Computed values

Crystal; Symmetry; Case; Functional; E_vac − E_CBM [eV]; experiment
ordered HfSe0.5Te1.5; #6; two-dimensional crystal, layer number N = 1; r2SCAN+D3(BJ); 4.83; -
S4TeZr; #12; two-dimensional crystal, thickness of 5 layers; rVV10; 5.15; -
Ag2RaS4Sn(010) slab; #23; 7.2 Å thick; DFT-r2SCAN; 3.81; -
K2SnBr4; C2/m; (001) surface, 15.7 Å film; DFT-PBEsol; 2.78; -
ordered InP0.4As0.2Sb0.4(100) slab; #44; 6.5 Å thick; SG4; 4.35; -
HKPd(100) slab; #63; 10.9 Å thick; DFT (LDA); 2.74; -
SnSe2; R-3m; sheet, 3 layers; DFT (LDA); 5.75; SnSe2 (P-3m1): electron affinity 5.18 eV (n-type)
BaV2O6; C2/m; (010) surface, 5.6 Å film; HISS; 3.45; -